Simulation summary

With r2SCAN, of the electrons alone, at long wavelengths, we obtain for CuScSe2 (P3m1) a refractive index of 3.251 and a birefringence of 0.083.
With r2SCAN+rVV10, we obtain for LiZnPS4 (I-4) a density-of-states mass of the electrons of 1.32 mₑ, an electron mass in the lightest direction of 0.74 mₑ, an electron mass in the heaviest direction of 1.74 mₑ, an electrons' distance to the next band at their edge of 1.15 eV, a density-of-states mass of the holes of 1.73 mₑ and a hole mass in the lightest direction of 1.02 mₑ.
Calculations on beta-PtO2 (Pnnm) (temperature: 300, mass of: O, mass: 32.0) with Boltzmann equation in r2SCAN, with O's mass set to 32 yield a mean lattice thermal conductivity at 300 K by the Boltzmann equation in r2SCAN, with one element's mass changed of 67.77 W/(m K), a lattice thermal conductivity in its best direction at 300 K by the Boltzmann equation in r2SCAN, with one element's mass changed of 98.51 W/(m K), a lattice thermal conductivity in its worst direction at 300 K by the Boltzmann equation in r2SCAN, with one element's mass changed of 51.33 W/(m K), a ratio of the best direction's lattice thermal conductivity to the worst's at 300 K by the Boltzmann equation in r2SCAN, with one element's mass changed of 1.92, a mean lattice thermal conductivity with one isotope of each element at 300 K by the Boltzmann equation in r2SCAN, with one element's mass changed of 68.67 W/(m K) and a mean width of the phonons, as a share of their frequency, at 300 K by the Boltzmann equation in r2SCAN, with one element's mass changed of 0.3 %.
With DFT-PBEsol, we obtain for LaRh3B (Pm-3m) a density of 10.11 g/cm³ and a states at Fermi level of 0.82 per eV per atom.